Formula  Symmetry  System  Method  Result
1T-HfS2  -  ε_biax = -3.6% in the (0001) plane  PBE+D3(BJ)  calculated lowest direct bandgap 1.420 eV
ordered NaBr0.25Cl0.75  Pm-3m, cubic  ε_biax = +4.5% in the (001) plane  PET-MAD-S 1.6 (machine-learned potential)  strain-induced change in total energy 15.13 meV per atom; average of the two in-plane principal stresses (tension taken as positive) 2.048 GPa
WPtS4  P-6m2, hexagonal  -  PBE+D3(BJ)  volume per atom 18 Å³ per atom
ordered NiSi0.25Ge0.75  P21/m, monoclinic  ε_biax = +1.6% in the (010) plane  LDA  DOS near EF (about ±0.4 eV) 0.296 states/eV per atom; strain-induced change in total energy 2.918 meV per atom; average of the two in-plane principal stresses (tension taken as positive) 1.688 GPa